DFT results

formula	system	method	remark	result
near-interfacial silicon vacancy in a SiO2/Si0.75Ge0.25 heterostructure ((110) orientation, Si0.75Ge0.25 strained in plane to match silicon)	Si0.75Ge0.25 side of interface 1, depth 8.7 Å, 4 Si first neighbours	DFT (r2SCAN)	one site in one model; one charge is only metastable; a nearby site is lower; a lower state of another sort isn't counted; not converged with the cell's size; the same calculation in HSE06 missed its lab check	thermodynamic charge transition level ε(+2/+1) referenced to the Si0.75Ge0.25 valence band maximum -0.44 eV; thermodynamic charge transition level ε(+1/0) referenced to the Si0.75Ge0.25 valence band maximum -0.31 eV
N on Si's site near the interface of pseudomorphic Si0.75Ge0.25 on Si(001)	Si side of interface 1, 2.4 Å in, site bound to 4 Si	DFT (r2SCAN)	one site in one model; the same calculation in HSE06 missed its lab check	thermodynamic charge transition level ε(0/-1) referenced to the Si0.75Ge0.25 valence band maximum 0.40 eV